Computed values

When Sr3HfTi2O9 in Cmmm (biaxial ε_∥ = -1%, (001) plane) is calculated with PBEsol, the calculated bandgap energy is 2.18 eV.

We ran GW (G0W0 from PBE) on Cd2Ga2O5 in P-3m1 and found that its calculated bandgap energy is 1.61 eV.

We ran r2SCAN on Co3Ni3P2As4 in Cm (biaxial ε_∥ = +1.6%, (010) plane) and found that its calculated bandgap energy is 0.00 eV.

When MnFe2CoPt2 in P2/m is calculated with PBEsol, the calculated bandgap energy is 0.00 eV.